Calculated properties

Compound, Case, Theory, Remark, Binding energy (positive if bound) relative to interstitial H 6.8 Å into the 4H-SiC (Fermi level at the VBM of 4H-SiC) [eV], Binding energy (positive if bound) relative to interstitial H 6.8 Å into the 4H-SiC (Fermi level at mid-gap of 4H-SiC) [eV], Binding energy (positive if bound) relative to interstitial H 6.8 Å into the 4H-SiC (Fermi level at the CBM of 4H-SiC) [eV]
O on C's site with added H near the interface of SiO2 on 4H-SiC(11-20), 2.5 Å into the 4H-SiC from interface 1, hybrid DFT (HSE06), one site in one model; not checked against measurements, 1.49, 2.84, 1.05